DFT results

cesium rubidium silver fluoride Cs2RbAgF6 (Fm-3m, cubic)
functional: optB88-vdW
remark: doubtful: the average over energy may be far from the value at the Fermi level itself, and can even change the other way
electronic DOS in a window of about ±0.2 eV centered on the Fermi energy: 0.981 states/eV per atom

indium gallium aluminum nitride InGa3Al2N6 (C222, orthorhombic), -1% biaxial strain parallel to (001)
functional: DFT (r2SCAN)
remark: without LO-TO splitting
highest-frequency Γ mode without LO–TO splitting: 735 cm^-1

VHf2Se6 (P-31m)
functional: r2SCAN+rVV10
magnetic moment: 0.13 μB per atom

copper thallium telluride CuTlTe2 (I-42d, tetragonal)
functional: PET-MAD-S 1.6 (machine-learned potential)
enthalpy of formation: -0.20 eV atom⁻¹
expt.: CuTlTe2 (phase not stated): formation enthalpy -72.6 kJ/mol (298 K, EMF)

Nb3VSi2Sn2 (P-6m2, hexagonal)
functional: DFT (r2SCAN)
remark: doubtful
electronic DOS in a window of about ±0.4 eV centered on the Fermi energy: 0.415 states/eV per atom

baddeleyite-type hafnium dioxide, [010], [001] shear strain component = +1.5%
functional: DFT-PBEsol
energy difference ΔE with respect to the unstrained lattice: 0.827 meV atom⁻¹
σ_shear: 1.560 GPa

manganese palladium phosphide MnPdP (P-62m, hexagonal), 120° magnetically ordered state
functional: HSE12s
calculated energy band gap: 0.00 eV

Pb3Hg2S4Te (R3m, rhombohedral)
functional: PET-MAD-S 1.6 (machine-learned potential)
cell volume per atom: 26.0 A^3/atom

VAu5As (P4/mmm)
functional: HSE12
remark: not the ground state; doubtful: the cell isn't fully relaxed
electronic DOS in a window of about ±0.2 eV centered on the Fermi energy: 0.401 states/eV per atom
spin polarisation near the Fermi level: 30.41 %
maximum local spin moment: 2.971 Bohr magnetons

Fe3Pt8 intermetallic (C2/m, monoclinic)
functional: DFT (LDA)
magnetic moment: 0.99 μB per atom

In5C3N (P63mc)
functional: DFT (LDA)
enthalpy of formation: 0.75 eV atom⁻¹

tetragonal molybdenum monoboride, ε = -4.5% along [001], all other strain components zero
functional: optB88-vdW
calculated energy band gap: 0.00 eV
expt.: unstrained MoB (α, I41/amd): band gap 0 eV (metallic, no gap)

aluminum manganese nickel carbide AlMnNi2C (P4/mmm, tetragonal)
functional: PET-OMat-S (machine-learned potential)
arithmetic mean of the Voigt and Reuss shear moduli: 107.4 GPa
Hill Young's modulus E_H: 277.5 GPa
C11: 399.6 GPa
C12: 126.8 GPa
C13: 114.7 GPa
C33: 497.2 GPa

C2H6Cl2SO (P21)
functional: PET-MAD-S 1.6+D3(BJ) (machine-learned potential)
cell volume per atom: 13.1 A^3/atom

Pt6TeSe7 (Cm, monoclinic)
functional: rev-vdW-DF2
electronic DOS in a window of about ±0.4 eV centered on the Fermi energy: 0.340 states/eV per atom

iron scandium oxide Fe2ScO (I41/amd, tetragonal), fixed Fe2InO cell
functional: BEEF-vdW
electronic DOS in a window of about ±0.2 eV centered on the Fermi energy: 1.050 states/eV per atom
maximum local spin moment: 2.154 Bohr magnetons